First-principles data

1. Cd1 Mg3 O6 Zn2 (No. 156), neutral vacancy on the Mg sublattice (V_Mg) (site 2 of 3), 36-atom cell, μ_i = μ_i(pure element): r2SCAN meta-GGA E_form 9.3 eV
2. GeSb2S4 (R3m), neutral Sb vacancy (site 2 of 2), 28-atom cell, from the pure elements: DFT-LDA (remark: doubtful: it includes the strain energy of another functional's geometry) E_form 1.5 eV
3. Ni (R-3m), neutral Ni vacancy, under +1.6% of biaxial strain in the (111) plane, 27-atom cell, from the pure elements: PET-OMat-S (machine-learned potential) E_form 1.7 eV; vs experiment: Ni (Fm-3m): vacancy formation energy 1.6 eV (monovacancy formation enthalpy, quenching)
4. ordered W0.25Mo0.75S1.75Te0.25 (No. 156), neutral H interstitial defect (H_i), 36-atom cell, μ_i = μ_i(pure element): optB88-vdW (remark: doubtful: it includes the strain energy of another functional's geometry) E_form 0.7 eV
5. Cu1 P1 Si1 Zr1 (No. 129), neutral vacancy on the P sublattice (V_P), 32-atom cell, μ_i = μ_i(pure element): DFT (PBEsol) E_form 2.5 eV
6. ordered GaTe0.25Se0.75 (No. 156), neutral vacancy on the Se sublattice (V_Se) (site 3 of 3), 32-atom cell, μ_i = μ_i(pure element): r²SCAN+D3(BJ) (remark: doubtful: it includes the strain energy of another functional's geometry) E_form 3.6 eV
7. C1 N3 Zr4 (No. 221), neutral vacancy on the N sublattice (V_N), 32-atom cell, μ_i = μ_i(pure element): PET-MAD-S 1.6 (machine-learned potential) E_form 3.4 eV
8. zinc-blende InAs (F-43m), neutral Cu interstitial, 32-atom cell, In-rich: DFT (PBEsol) E_form 1.5 eV
9. Al1 Na1 Si1 (No. 129), neutral vacancy on the Si sublattice (V_Si), in-plane strain: +0.75% biaxial, plane: (001), cell size: 24 atoms, μ_i = μ_i(pure element): PET-OMAD-S (machine-learned potential) E_form 1.3 eV
10. B2 LiHg, neutral vacancy on the Hg sublattice (V_Hg), 32-atom simulation cell, Hg-rich chemical potentials: DFT-LDA (remark: doubtful: it includes the strain energy of another functional's geometry) E_form 1.1 eV
11. GeSi2O6 (C2), neutral O vacancy (site 2 of 3), 36-atom cell, from the pure elements: r2SCAN meta-GGA (remark: doubtful: it includes the strain energy of another functional's geometry) E_form 5.9 eV
12. ordered In0.5Al0.5As0.5Sb0.5 (No. 156), neutral vacancy on the As sublattice (V_As), 36-atom cell, μ_i = μ_i(pure element): LAK (remark: doubtful: it includes the strain energy of another functional's geometry) E_form 1.8 eV